Simulation summary

Formula, Space group, Method, Remark, Result, experimental value
CrPSe3, C2/m, DFT (PBE), -, maximum atomic magnetic moment μ_max 2.69 Bohr magnetons; saturation magnetization 0.00 T; absolute DOS spin polarization at EF 0.0 %; energy by which FM order is favored over the best competing order -1 meV per magnetic atom, -
BaFeAsH, "P4/nmm, no. 129", DFT (r2SCAN), -, maximum atomic magnetic moment μ_max 2.98 Bohr magnetons; saturation magnetization 0.00 T; energy by which FM order is favored over the best competing order -347.3 meV per magnetic atom, -
NiFeVO4, "Imma, no. 74", r2SCAN+U, -, maximum atomic magnetic moment μ_max 3.72 Bohr magnetons; saturation magnetization 0.16 T; energy by which FM order is favored over the best competing order -149 meV per magnetic atom, "NiFeVO4 (spinel, Fd-3m): saturation moment per atom = 0.1 μB (0 K)"
Cs2U3Ti2O13, "R-3m, no. 166", r2SCAN+U, the magnetic order is undecided, maximum atomic magnetic moment μ_max 0.89 Bohr magnetons; saturation magnetization 0.06 T; energy by which FM order is favored over the best competing order 0.0 meV per magnetic atom, -
SrSmFeO4, "Aem2, no. 39", r2SCAN+U, 4f moments left out, maximum atomic magnetic moment μ_max 3.87 Bohr magnetons; saturation magnetization 0.00 T; energy by which FM order is favored over the best competing order -220 meV per magnetic atom, -
CmPt, "Cmcm, no. 63", DFT (r2SCAN), -, maximum atomic magnetic moment μ_max 6.80 Bohr magnetons; saturation magnetization 0.00 T; absolute DOS spin polarization at EF 0.0 %; energy by which FM order is favored over the best competing order -10 meV per magnetic atom, -
LiMnB4, P6/mmm, DFT (r2SCAN), -, maximum atomic magnetic moment μ_max 2.67 Bohr magnetons; saturation magnetization 0.00 T; absolute DOS spin polarization at EF 0.0 %; energy by which FM order is favored over the best competing order -1 meV per magnetic atom, -
Cs2MnSnTe4, "I-42m, no. 121", DFT (r2SCAN), -, maximum atomic magnetic moment μ_max 4.45 Bohr magnetons; saturation magnetization 0.00 T; energy by which FM order is favored over the best competing order -11 meV per magnetic atom, -
LiV2F6, "P4_2nm, no. 102", PBE+U, -, maximum atomic magnetic moment μ_max 2.20 Bohr magnetons; saturation magnetization 0.55 T; energy by which FM order is favored over the best competing order 4 meV per magnetic atom, -
Ca2Cr2O5, Ima2, r2SCAN+U+rVV10, -, maximum atomic magnetic moment μ_max 2.33 Bohr magnetons; saturation magnetization 0.00 T; energy by which FM order is favored over the best competing order -41 meV per magnetic atom, -
K2MnTeO6, "P-6m2, no. 187", r2SCAN+U, -, maximum atomic magnetic moment μ_max 2.62 Bohr magnetons; saturation magnetization 0.00 T; energy by which FM order is favored over the best competing order -35 meV per magnetic atom, -
CuGeSiO5, "Imm2, no. 44", DFT (r2SCAN), -, maximum atomic magnetic moment μ_max 0.69 Bohr magnetons; saturation magnetization 0.00 T; energy by which FM order is favored over the best competing order -12 meV per magnetic atom, -
VCl2·2H2O, "C2/m, no. 12", r2SCAN+rVV10, -, maximum atomic magnetic moment μ_max 2.18 Bohr magnetons; saturation magnetization 0.00 T; energy by which FM order is favored over the best competing order -154 meV per magnetic atom, -
MnHfF6, "Fm-3m, no. 225", r2SCAN+U, -, maximum atomic magnetic moment μ_max 4.29 Bohr magnetons; saturation magnetization 0.00 T; energy by which FM order is favored over the best competing order -1 meV per magnetic atom, -
Na5Fe4O9, "Imm2, no. 44", r2SCAN+U, -, maximum atomic magnetic moment μ_max 3.73 Bohr magnetons; saturation magnetization 0.05 T; energy by which FM order is favored over the best competing order -218 meV per magnetic atom, -
manganese(III) oxide hydroxide, "Cm, no. 8", r2SCAN+U+rVV10, -, maximum atomic magnetic moment μ_max 3.31 Bohr magnetons; saturation magnetization 0.00 T; energy by which FM order is favored over the best competing order -33 meV per magnetic atom, -
KCoO2, "P4/nmm, no. 129", r2SCAN+U+rVV10, -, maximum atomic magnetic moment μ_max 2.68 Bohr magnetons; saturation magnetization 0.00 T, -
MnRhBi3, "Cmmm, no. 65", r2SCAN+rVV10, -, maximum atomic magnetic moment μ_max 4.20 Bohr magnetons; saturation magnetization 0.00 T; absolute DOS spin polarization at EF 0.0 %; energy by which FM order is favored over the best competing order -25 meV per magnetic atom, -
Li3Cu2O4, "C2/m, no. 12", DFT (r2SCAN), the magnetic order is undecided, maximum atomic magnetic moment μ_max 0.36 Bohr magnetons; saturation magnetization 0.13 T; absolute DOS spin polarization at EF 100 %, -
MnSn2F6, "C2/c, no. 15", r2SCAN+U, -, maximum atomic magnetic moment μ_max 4.25 Bohr magnetons; saturation magnetization 0.00 T; energy by which FM order is favored over the best competing order -1 meV per magnetic atom, -
rubidium sesquioxide, "I-43d, no. 220", DFT (PBE), -, maximum atomic magnetic moment μ_max 0.21 Bohr magnetons; saturation magnetization 0.11 T; absolute DOS spin polarization at EF 100 %; energy by which FM order is favored over the best competing order 5 meV per magnetic atom, -
Rb2Eu2Po2O, "I4/mmm, no. 139", r2SCAN+rVV10, the magnetic order is undecided, maximum atomic magnetic moment μ_max 6.73 Bohr magnetons; saturation magnetization 0.69 T; absolute DOS spin polarization at EF 100 %; energy by which FM order is favored over the best competing order 0.0 meV per magnetic atom, -
VCo2Zn, "Fm-3m, no. 225", DFT (r2SCAN), -, maximum atomic magnetic moment μ_max 1.35 Bohr magnetons; saturation magnetization 0.00 T; absolute DOS spin polarization at EF 0.0 %, -
GdBrF, R3m, r2SCAN+rVV10, -, maximum atomic magnetic moment μ_max 7.13 Bohr magnetons; saturation magnetization 1.41 T; energy by which FM order is favored over the best competing order 0.0 meV per magnetic atom, -